Computed values

MS2 run on zinc-blende ZnTe, (111) biaxial strain, ε = +0.75% finished: total energy per atom referenced to zero strain = 0.922 meV per atom, mean in-plane normal stress in the tension-positive convention = 0.781 GPa
r2SCAN meta-GGA run on MgZrCd in No. 129 finished: D_calc = 5.820 g/cm3, mean nearest-neighbour distance = 3.038 angstrom, cell length a = 3.201 angstrom, cell length c = 12.69 angstrom, avg. NN distance at the Cd site (12 neighbors) = 3.111 angstrom